[r2SCAN+SOC] orthorhombic NbPtSi (niobium platinum silicide) [Pnma, #62], (010) facet, slab thickness = 9.5 Å: work function = 4.6 eV
[DFT-r2SCAN] (001) orthorhombic Ca-Ga-Al compound CaGa₂Al surface [Pnma, #62], slab thickness = 16.7 Å: work function = 3.8 eV
[DFT-PBEsol] (100) tetragonal Ru-Zn compound RuZn₃ surface [I4/mmm, #139], slab thickness = 5.6 Å: work function = 4.6 eV
[optB88-vdW] La2GeS5 [Pbam], (100) surface, 11.6 Å film: work function = 5.7 eV